Simulation summary

Within TPSS, In4Te3N [Pm-3m] (remark: doubtful: it includes the strain energy of another functional's geometry) is found to have an energy of mixing from InTe and InN in the Fm-3m structure of 491.2 meV/atom.